First-principles data

Q: What does PBE0-D3(BJ)//ωB97X-D3(BJ) give for dissociative ionization of gaseous PtO2 into PtO + O⁺ + 2 e⁻ by electron impact (remark: not checked against measurements)?
A: The thermochemical reaction threshold ΔE(0 K) is 18.30 eV.

Task: estimate the ωB97M-V//ωB97X-D3(BJ) result for gas-phase negative ion formation via e⁻ + MoSF3 → MoSF2 + F⁻ (remark: not checked against measurements).
Answer: thermochemical reaction threshold ΔE(0 K) 1.23 eV

Q: What does r2SCAN-D4//ωB97X-D3(BJ) give for the gas-phase ion-pair dissociation e⁻ + SnHI → SnI⁺ + H⁻ + e⁻ (remark: not checked against measurements)?
A: The thermochemical reaction threshold ΔE(0 K) is 8.79 eV.

Task: estimate the B2GP-PLYP-D3(BJ)//ωB97X-D3(BJ) result for the gas-phase dissociative ionization e⁻ + GaH2(SMe) → GaH(SMe)⁺ + H + 2 e⁻ (remark: not checked against measurements).
Answer: thermochemical reaction threshold ΔE(0 K) 10.10 eV